Computed values

At the harmonic transition-state theory on rev-vdW-DF2 level, the reaction Rh(MeCp)(chd)* → Rh(cyclo[C(CH2)CHCHCHCH])(chd)* + H* on Rh(211) (chd: 1,3-cyclohexadiene) (remark: this method missed its lab check on barriers; a bond is so stretched that an adsorbate may be little more than its pieces) shows a 300 °C reverse rate constant per site at unit coverages, log10(k/s⁻¹) of -5.2.
According to harmonic transition-state theory on rev-vdW-DF2, the reaction Ti(N(CH3)2)2Cl* → Ti(N(CH3)2)Cl* + N(CH3)2* on Al-terminated Al3Ti(110) (remark: this method missed its lab check on barriers; the program warned about an electronic state) has a 300 °C reverse rate constant per site at unit coverages, log10(k/s⁻¹) of 5.7.
According to harmonic transition-state theory on r2SCAN+rVV10//rev-vdW-DF2, the reaction Mo((CH3)3CN)(N(CH3)2)* → Mo((CH3)3CN)* + N(CH3)2* on Mo(110) (remark: the same calculation in rev-vdW-DF2 missed its lab check on barriers; a bond is so stretched that an adsorbate may be little more than its pieces; a ligand is bound by another atom than usual) has a 300 °C reverse rate constant per site at unit coverages, log10(k/s⁻¹) of 6.0.
At the harmonic transition-state theory on RPBE//rev-vdW-DF2 level, the surface step CH<sub>3</sub>NCH<sub>2</sub>* + O* → CH<sub>3</sub>NCH* + OH* on the (111) face of copper shows a 300 °C reverse rate constant per site at unit coverages, log10(k/s⁻¹) of 5.2.
According to harmonic transition-state theory on RPBE//rev-vdW-DF2, N(CH<sub>3</sub>)<sub>3</sub> loss from AlH<sub>3</sub>(N(CH<sub>3</sub>)<sub>3</sub>)* to give AlH<sub>3</sub>* + N(CH<sub>3</sub>)<sub>3</sub>* on iridium (111) (remark: a bond is so stretched that an adsorbate may be little more than its pieces; it probably has a faster way to split; only an estimate, as no saddle converged) has a 300 °C reverse rate constant per site at unit coverages, log10(k/s⁻¹) of 7.1.
According to harmonic transition-state theory on rev-vdW-DF2, the reaction Si2H6* + Cl* → SiH3SiH2* + HCl* on Si-terminated Mo5Si3(110) (remark: this method missed its lab check on barriers; only an estimate, as no saddle converged; a reactant or product has no intact minimum) has a 300 °C reverse rate constant per site at unit coverages, log10(k/s⁻¹) of 7.1.
At the harmonic transition-state theory on RPBE//rev-vdW-DF2 level, SiH<sub>2</sub>Br<sub>2</sub>* dissociation to SiHBr<sub>2</sub>* + H* over the hexagonal MoSi<sub>2</sub>(10-11) surface with Si termination (remark: the surface itself rearranges; the saddle is mainly another motion than the bond's breaking; further bonds break past the saddle) shows a 300 °C reverse rate constant per site at unit coverages, log10(k/s⁻¹) of 5.7.
At the harmonic transition-state theory on RPBE//rev-vdW-DF2 level, the reaction TiBr4* + SiH3* → TiBr3* + SiH3Br* on Si-terminated C49-TiSi2(021) (axes a < c < b) (remark: the surface itself rearranges; the barrier may be too low, as DFT didn't follow the whole path; DFT didn't follow the whole path) shows a 300 °C reverse rate constant per site at unit coverages, log10(k/s⁻¹) of 9.1.